When CsCl-type rhodium aluminide is calculated with r²SCAN, the minimum over directions of the r2SCAN phonon-limited resistivity ρ at 300 K is 4.22 μΩ-cm, the resistivity anisotropy ρ_max/ρ_min (r2SCAN) is 1, the Ziman resistivity ρe-ph at T = 77 K is 0.48 μΩ-cm, the temperature coefficient of resistivity (TCR) due to electron-phonon scattering at 300 K, calculated with r2SCAN is 0.39 % per K, the Drude mean free time of electrons at 300 K from the r2SCAN functional is 46.9 fs and the ħω_p (r²SCAN) is 4.97 eV.